According to r²SCAN, RhSn4 (space group P3121) has a theoretical electronic band gap of 0.00 eV. At the HSE06+D3 level, C7H7ClO4 (space group P-1) (+3% biaxial strain in the (010) plane) shows a theoretical electronic band gap of 3.91 eV. According to DFT-LDA, Rb2GeBr3Cl2I (space group Cm) (Cm order with 50% unlike pairs) has a theoretical electronic band gap of 0.21 eV. At the HSE level, Ba2CdMg4Ni2Zn (space group P4mm) (with the lattice vectors of Ba2Mg4Au2ZnCd) shows a theoretical electronic band gap of 0.00 eV. According to HSE12, CLaRu2Si2Y (space group Cm) has a theoretical electronic band gap of 0.00 eV. At the HISS level, AlAu (space group P21/m) (uniaxial ε_[001] = +1.5%, ε_⊥ = 0) shows a theoretical electronic band gap of 0.00 eV. In experiments on unstrained AlAu (monoclinic B31, P21/m), the band gap is 0 eV (metallic, no gap). According to DFT-LDA, Hg3PbSeTe3 (space group Pmm2) has a theoretical electronic band gap of 0.30 eV. According to HSE, Ba2GaZn (space group Imm2) has a theoretical electronic band gap of 0.00 eV. According to HSE12, Mg5OSe4 (space group Immm) has a theoretical electronic band gap of 2.56 eV. At the HISS level, OsS2Br12 (space group C2/m) shows a theoretical electronic band gap of 1.86 eV. According to HSE, CrFeH (space group Pmma) (+1.5% (100) biaxial strain) has a theoretical electronic band gap of 0.00 eV. At the GGA-PBEsol level, SrIrNi (space group Imma) (+1.6% uniaxial strain along [100], other dimensions held) shows a theoretical electronic band gap of 0.00 eV.